DFT results

Crystal; System; Theory; Remark; Density of atomic contacts across the interface between film-side Sc and electrode-side Ti [per nm²]; Minimum Sc(film)–Ti(electrode) interatomic distance d_min [Å]; Interatomic distance averaged over Sc(film)···Ti(electrode) contacts [Å]; Density of atomic contacts across the interface between film-side Al and electrode-side Ti [per nm²]; Minimum Al(film)–Ti(electrode) interatomic distance d_min [Å]; Interatomic distance averaged over Al(film)···Ti(electrode) contacts [Å]
a shorted capacitor of wurtzite Al0.67Sc0.33N (0001) between Ti-ended TiN(111) electrodes; 8 cation planes thick, ordered alloy with zigzag chains of the rarer cation, rock-salt TiN strained to fit the film, abrupt single-domain model, with 1/3 H added for each outermost cation at its top interface, polarized away from the top interface, at the interface that the polarization points toward; r²SCAN+rVV10; "not checked against measurements; the electrode is strained by up to 5.6%"; 25.3; 2.78; 3.68; 21.7; 3.00; 3.02